Simulation summary

crystal & space group & system & theory & theoretical band gap [eV] \\
\hline
ZrNi2In3 & P6/mmm, hexagonal & - & hybrid DFT (HSE06) & 0.0 \\
FeTeSe & Pmn21, orthorhombic & - & GW (G₀W₀@HSE06) & 1.3 \\
La3PS2 & Immm & on the lattice of Y3PS2 & DFT (PBEsol) & 0.0 \\
Co2AlSi2 & P-3m1, trigonal & - & optPBE-vdW & 0.0 \\
Ga4C2SSe & I-4, tetragonal & - & DFT (PBEsol) & 1.3 \\
VCdI4 & C2/m & - & HSE06+D3(BJ) & 2.3 \\
SrCr2Sb2 & P-3m1 & - & hybrid DFT (HSE06) & 0.0 \\
TaWMoRh & P4mm, tetragonal & - & HSEsol & 0.0 \\